crystal & space group & system & method & remark & result & experiment \\
\hline
orthorhombic V4C3 & Cmmm & - & vdW-DF-cx & doubtful: it includes the strain energy of another functional's geometry & E_f -0.57 eV per atom & - \\
In3Ga5Sb8 & I-4m2 & - & HSE & - & atomic volume 31.1 Å³/atom & - \\
trigonal Hf4VS6Se4 & P3m1 & - & r2SCAN+D3(BJ)-ATM & - & calculated electronic band gap 0.00 eV & - \\
MoSi2-type Au2Al & I4/mmm & -0.5% biaxial strain in the (001) plane & PBEsol+SOC & without LO-TO splitting & highest-frequency Γ mode without LO–TO splitting 207 1/cm & - \\
Rb2MnCl4Br2 & I4/mmm & on the lattice of K2MnCl4Br2 & GGA-PBEsol & without LO-TO splitting & highest-frequency Γ mode without LO–TO splitting 347 1/cm & - \\
trigonal CsK2I3 & P-3m1 & - & GGA-PBEsol & - & atomic volume 47.1 Å³/atom & - \\
orthorhombic InGa3Al2N6 & Pmm2 & - & r²SCAN & - & bulk modulus B0 189 GPa & - \\
Rb2K2OBr2 & I4/mmm & - & BLYP+D3 & - & elastic stiffness coefficient c33 33.27 GPa; elastic stiffness coefficient c44 6.24 GPa; polycrystalline Poisson's ratio ν (Hill average) 0.272; speed of sound (longitudinal, polycrystalline) 3.325 km s⁻¹; transverse elastic wave velocity in the polycrystal 1.862 km s⁻¹; Debye temperature (elastic) 186.8 K & - \\
monoclinic Cd3Zn3Se2Te4 & Cm & - & Stillinger-Weber (force field) & - & bulk modulus B0 56 GPa & - \\
orthorhombic Ce2Co2Si5Ge & Amm2 & - & GGA-PBEsol & - & speed of sound (longitudinal, polycrystalline) 6.008 km s⁻¹; transverse elastic wave velocity in the polycrystal 3.412 km s⁻¹; Debye temperature (elastic) 449.2 K & - \\
monoclinic Be2Ge2PAs3 & C2 & - & SCAN+rVV10 & - & me* 0.32 m_e & - \\
hexagonal ZnWN2 & P63/mmc & (10-10) plane strained biaxially by -1.5% & r²SCAN & - & strain energy per atom 8.487 meV per atom; average in-plane stress (σxx + σyy)/2 (tensile > 0) -9.340 GPa & - \\
tetragonal Ni5PTe2 & I4/mmm & - & rVV10 & - & elastic stiffness coefficient c33 56.94 GPa; elastic stiffness coefficient c44 27.16 GPa; polycrystalline Poisson's ratio ν (Hill average) 0.301 & - \\
BaSr2S3 & Immm & - & DD-RSH-CAM & - & calculated electronic band gap 3.36 eV & - \\
tetragonal Ge2SnSSe2 & I4mm & - & HSE & - & calculated electronic band gap 0.71 eV & - \\
Pt2Co5NiGe4 & Fmm2 & - & HSE & doubtful: the cell isn't fully relaxed & E_f -0.25 eV per atom & - \\
rhombohedral Hf3S5Se & R3 & - & optB88-vdW & - & me* 0.58 m_e & - \\
rhombohedral InGaP2 & R3m & - & optB88-vdW & - & calculated electronic band gap 0.64 eV & Ga0.5In0.5P (alloy, F-43m): band gap = 1.9 eV (298 K, direct, random alloy (disordered Ga/In)) \\
W3GeSi2 & P4/mmm & - & TM & - & calculated electronic band gap 0.00 eV & - \\
monoclinic Mg2SbAs3 & C2 & - & GGA-PBEsol & - & bulk modulus B0 36 GPa & - \\
hexagonal SnCN2 & P63/mmc & - & AM05 & - & atomic volume 16.6 Å³/atom & - \\
Sn2O3 & P21/c & - & r²SCAN & - & distance from tin to the closest atom in its first coordination shell 2.041 Å; d_max from Sn to its first coordination shell 2.220 Å & - \\
cubic copper(I) tetracyanoborate & P-43m & (111) plane strained biaxially by +1.2% & GGA-PBEsol & - & lowest q = 0 optical phonon frequency ν_opt (minus sign if imaginary) 91.92 1/cm; mean electronic dielectric constant ε∞ 3.251; n∞ (orientational average) 1.803; refractive index difference ne − no -0.016 & - \\
monoclinic MoGaOCl4 & C2 & - & TASK & - & magnetic moment 0.14 μ_B/atom & - \\